formula  symmetry  functional  result
V3WCr2  P4/mmm  r2SCAN  N(E_F) including spin-orbit coupling 0.84 per eV per atom; atomisation energy per atom including spin-orbit effects 4.73 eV atom⁻¹
monoclinic Mg4Ag5Au intermetallic  No. 12  r2SCAN  N(E_F) including spin-orbit coupling 0.27 per eV per atom
In3Ga12Sn  P4/mmm  r2SCAN  N(E_F) including spin-orbit coupling 0.40 per eV per atom
tetragonal Ca5Pt3 intermetallic  No. 140  r2SCAN  N(E_F) including spin-orbit coupling 0.44 per eV per atom; atomisation energy per atom including spin-orbit effects 4.06 eV atom⁻¹
rhombohedral Au6Zn8Ga intermetallic  No. 148  r2SCAN  N(E_F) including spin-orbit coupling 0.26 per eV per atom
monoclinic Rh2Pt6Zn intermetallic  No. 12  r2SCAN  N(E_F) including spin-orbit coupling 1.13 per eV per atom; atomisation energy per atom including spin-orbit effects 4.91 eV atom⁻¹
tetragonal ScIr4ZnGa2 intermetallic  No. 123  r2SCAN  N(E_F) including spin-orbit coupling 0.16 per eV per atom
tetragonal VFeIr2 intermetallic  No. 123  r2SCAN  N(E_F) including spin-orbit coupling 0.93 per eV per atom; atomisation energy per atom including spin-orbit effects 5.90 eV atom⁻¹
Ti2TaAlC2  P63/mmc  r2SCAN  N(E_F) including spin-orbit coupling 0.37 per eV per atom; atomisation energy per atom including spin-orbit effects 6.78 eV atom⁻¹
monoclinic Ba8NiPdAu2 intermetallic  No. 10  r2SCAN  N(E_F) including spin-orbit coupling 0.57 per eV per atom
tetragonal MoRh4Pt3 intermetallic  No. 139  r2SCAN  N(E_F) including spin-orbit coupling 0.91 per eV per atom
Sr2TiPd3Sb4  P-4m2  r2SCAN  N(E_F) including spin-orbit coupling 0.29 per eV per atom